Q: What does PBEsol on HSE06 geometries give for a silver substitutional on zirconium (Ag$_{\mathrm{Zr}}$) in monoclinic zirconia (space group P2$_1$/c) (charge 0, spin 1/2, about C1 symmetry, nucleus: Zr with 7 O at 2.06 to 2.25 Å, 4.76 Å from the atom with the most spin) (remark: a lower, rearranged state exists; the isotropic part lacks core polarization)?
A: The b(⁹¹Zr) (axial hf coupling, A∥ = a + 2b) is -0.83 MHz.

Task: estimate the r²SCAN on HSE06 geometries result for a fluorine substitutional on oxygen paired with a magnesium substitutional on hafnium (F$_{\mathrm{O}}$–Mg$_{\mathrm{Hf}}$) in HZO (space group Pc) (polar orthorhombic phase, Hf and Zr in alternate (001) planes, charge 0, spin 1/2, on the O site with 1 Hf and 2 Zr at a mean 2.11 Å, about C1 symmetry, nucleus: Zr with 7 O at 2.01 to 2.27 Å, 2.27 Å from the atom with the most spin) (remark: this charge is never the stable one; the isotropic part lacks core polarization; in a test radical the isotropic part was over 25% off the all-electron value).
Answer: b(⁹¹Zr) (axial hf coupling, A∥ = a + 2b) 0.30 MHz